DFT results

N2H4 adsorbed on CH3-terminated Si(111), with one CH3 on each top Si atom, intact molecule, surface coverage 0.87 nm^-2 by RPBE-D3//r²SCAN+rVV10 (remark: not checked against measurements) => energy of adsorption, negative when adsorption is favorable -0.20 eV
bare m-ZrO2(-111) with adsorbed MoO2Cl2, intact molecule, surface coverage 0.75 nm^-2 by r²SCAN+rVV10 (remark: not checked against measurements; at best metastable, as a reacted form is lower in r2SCAN+rVV10) => energy of adsorption, negative when adsorption is favorable -2.96 eV
CH3* on Al-terminated RuAl(100) by optB88-vdW//rev-vdW-DF2 (remark: the same calculation in rev-vdW-DF2 missed its lab check) => Ead (negative = bound) -2.38 eV, formation energy ΔEf with respect to gaseous CH4 and H2 0.03 eV
RuO4 adsorbed on Ru(0001), with a full layer of H in fcc hollows, coverage 0.99 per nm², intact by rev-vdW-DF2 (remark: not checked against measurements; at best metastable, as a reacted form is lower in r2SCAN+rVV10) => energy of adsorption, negative when adsorption is favorable -0.61 eV
Hf(NMe2)4 adsorbed on bare cubic TaN(100), distorted, intact molecule, surface coverage 0.65 nm^-2 by r²SCAN+rVV10 (remark: this method missed its lab check; the thin slab distorts; the surface is metastable, as it has a lower form) => energy of adsorption, negative when adsorption is favorable -4.03 eV
AlMe2Cl adsorbed on chlorinated monoclinic HfO2(-111), with 2.3 terminal Cl and 6.9 bridging Cl per nm², coverage 0.76 per nm², intact by rev-vdW-DF2//r²SCAN+rVV10 (remark: not checked against measurements; counts from the monomer, though the vapour can be largely dimers) => energy of adsorption, negative when adsorption is favorable -0.69 eV
adsorbed AlF3 on Al/Rh-terminated RhAl(110) by rev-vdW-DF2 (remark: this method missed its lab check) => Ead (negative = bound) -2.02 eV, formation energy referenced to solid Al and gas-phase HF and H2 -5.74 eV
CF3COOH adsorbed on amorphous SiO2 with 4.1 OH per nm², coverage 0.69 per nm², intact by r²SCAN+rVV10 (remark: this method missed its lab check; one small patch, and a learned potential made the glass; the surface is metastable, as it has a lower form) => energy of adsorption, negative when adsorption is favorable -1.03 eV
MoO2I2 on B-precovered Mo(110) (23.2 B/nm²), supercell area of 1.12 nm² by RPBE//rev-vdW-DF2 (remark: the same calculation in rev-vdW-DF2 missed its lab check on clean surfaces) => Ead (negative = bound) -0.44 eV
AlMe2Cl adsorbed on a free sheet of graphene, intact molecule, surface coverage 0.77 nm^-2 by r²SCAN+rVV10 (remark: not checked against measurements; counts from the monomer, though the vapour can be largely dimers) => energy of adsorption, negative when adsorption is favorable -0.50 eV
NH3 on the bare 4H-SiC(11-20) surface, intact molecule, surface coverage 0.93 nm^-2 by ωB97M-V//r²SCAN+rVV10 (remark: the same calculation in r2SCAN+rVV10 missed its lab check) => energy of adsorption, negative when adsorption is favorable -2.35 eV
pyridine adsorbed on bare anatase TiO2(101), intact molecule, surface coverage 0.86 nm^-2 by rev-vdW-DF2//r²SCAN+rVV10 => energy of adsorption, negative when adsorption is favorable -1.19 eV
adsorbed BCl3 on clean MgO(100), intact molecule, surface coverage 0.71 nm^-2 by rev-vdW-DF2//r²SCAN+rVV10 (remark: not checked against measurements; a bond of the surface opens) => energy of adsorption, negative when adsorption is favorable -1.98 eV
NO on AlN(0001) where each top Al atom carries either NH2 (three in four) or NH3 (one in four), intact molecule, surface coverage 1.00 nm^-2 by rev-vdW-DF2//r²SCAN+rVV10 (remark: not checked against measurements; the slab has an unscreened polarization field) => energy of adsorption, negative when adsorption is favorable -0.23 eV
TiCl4 on an otherwise clean Ni(111) surface, intact molecule, surface coverage 1.20 nm^-2 by rev-vdW-DF2 (remark: the same calculation in r2SCAN+rVV10 missed its lab check; at best metastable, as a reacted form is lower in r2SCAN+rVV10) => energy of adsorption, negative when adsorption is favorable -2.05 eV
fluorine adatom on the (111) surface of rhodium by rev-vdW-DF2 (remark: this method missed its lab check) => Ead (negative = bound) -3.77 eV, formation energy ΔEf with respect to gaseous HF and H2 0.12 eV
NF3/rutile SnO2(110), hydroxylated (terminal OH: 4.7 nm⁻², bridging OH: 4.7 nm⁻²), intact molecule, surface coverage 0.78 nm^-2 by RPBE-D3//r²SCAN+rVV10 (remark: not checked against measurements; depends on the slab's thickness) => energy of adsorption, negative when adsorption is favorable -0.13 eV
AlMe2(OiPr) adsorbed on fluorinated β-Ga2O3(010), with 2.9 terminal F and 8.7 bridging F per nm², intact molecule, surface coverage 0.73 nm^-2 by RPBE-D3//r²SCAN+rVV10 (remark: not checked against measurements; counts from the monomer, though the vapour can be largely dimers; the surface is metastable, as it has a lower form; at best metastable, as a reacted form is lower in r2SCAN+rVV10; a bond of the surface opens) => energy of adsorption, negative when adsorption is favorable -2.44 eV
N2H4 adsorbed on bare amorphous InGaZnO4, coverage 0.86 per nm², intact by r²SCAN+rVV10 (remark: not checked against measurements; one small patch, and a learned potential made the glass) => energy of adsorption, negative when adsorption is favorable -2.17 eV
Si(nPr)(OMe)3 adsorbed on TiN(111), with a full layer of O in the places of the next N, intact molecule, surface coverage 0.68 nm^-2 by vdW-DF2 (remark: not checked against measurements; an idealized termination; a bond of the surface opens) => energy of adsorption, negative when adsorption is favorable -2.03 eV
atomic H adsorbed on bare NiSi(010), in the setting Pnma, whose b is the shortest axis, areal density of adsorbates: 0.89 nm⁻² by r²SCAN+rVV10 (remark: not checked against measurements; the thin slab distorts; the surface is metastable, as it has a lower form) => energy of adsorption, negative when adsorption is favorable -3.01 eV, adsorption energy per half H2 molecule consumed, free H2 as reference -0.67 eV
CH4 on β-Si3N4(0001) with surface coverages of 6.0 NH2/nm² and 6.0 NH/nm², intact molecule, surface coverage 0.67 nm^-2 by ωB97M-V//r²SCAN+rVV10 (remark: not checked against measurements) => energy of adsorption, negative when adsorption is favorable -0.15 eV
atomic Br adsorbed on Al-terminated γ-TiAl(110) by RPBE//rev-vdW-DF2 (remark: the same calculation in rev-vdW-DF2 missed its lab check) => Ead (negative = bound) -2.73 eV, formation energy ΔEf with respect to gaseous HBr and H2 -1.14 eV
Ti(OiPr)4 adsorbed on bare α-Al2O3(0001), coverage 0.73 per nm², intact by RPBE-D3//r²SCAN+rVV10 (remark: not checked against measurements) => energy of adsorption, negative when adsorption is favorable -4.64 eV
SiF4 adsorbed on Si-terminated tetragonal MoSi2(112) precovered with 7.3 Si per nm², 1.24 nm² cell by optB88-vdW//rev-vdW-DF2 (remark: the same calculation in rev-vdW-DF2 missed its lab check on clean surfaces; the search may have missed a lower arrangement of the layer) => Ead (negative = bound) -0.35 eV, coverage-induced change in adsorption energy from the clean surface (positive if weaker) -0.06 eV
atomic Br adsorbed on Si0.5Ge0.5(100)-(2×1), with one H on each dimer atom, areal density of adsorbates: 0.82 nm⁻² by rev-vdW-DF2//r²SCAN+rVV10 (remark: not checked against measurements; one random arrangement of the alloy; a bond of the surface opens) => energy of adsorption, negative when adsorption is favorable -1.68 eV, adsorption energy per half Br2 molecule consumed, free Br2 as reference -0.44 eV
cyclo[CH2CH2CH2CH2CH2CH2] adsorbed on Mo/N-terminated β-Mo2N(001) by r²SCAN+rVV10//rev-vdW-DF2 (remark: the same calculation in rev-vdW-DF2 missed its lab check) => Ead (negative = bound) -0.82 eV, formation energy ΔEf with respect to gaseous CH4 and H2 3.52 eV
ethanethiol on the clean Pt(111) surface, intact molecule, surface coverage 0.94 nm^-2 by rev-vdW-DF2 (remark: the same calculation in r2SCAN+rVV10 missed its lab check) => energy of adsorption, negative when adsorption is favorable -1.50 eV
atomic F adsorbed on Ru/Si-terminated CsCl-type RuSi(110) by rev-vdW-DF2 (remark: this method missed its lab check) => Ead (negative = bound) -4.70 eV, formation energy ΔEf with respect to gaseous HF and H2 -0.81 eV
Al(EtCp)Cl2 adsorbed on Al/Co-terminated CoAl(110) by r²SCAN+rVV10//rev-vdW-DF2 (remark: the same calculation in rev-vdW-DF2 missed its lab check; the slab's lower magnetic state isn't used) => Ead (negative = bound) -3.68 eV, formation energy referenced to solid Al and gas-phase CH4, HCl and H2 1.77 eV
C2H4 on Zn-precovered Ir(111) (9.7 Zn/nm²), supercell area of 1.03 nm² by optB88-vdW//rev-vdW-DF2 (remark: the same calculation in rev-vdW-DF2 missed its lab check on clean surfaces) => Ead (negative = bound) -0.97 eV, coverage-induced change in adsorption energy from the clean surface (positive if weaker) 0.38 eV
adsorbed SiH4 on clean GaSb(110), intact molecule, surface coverage 0.63 nm^-2 by rev-vdW-DF2//r²SCAN+rVV10 (remark: the same calculation in r2SCAN+rVV10 missed its lab check) => energy of adsorption, negative when adsorption is favorable -0.27 eV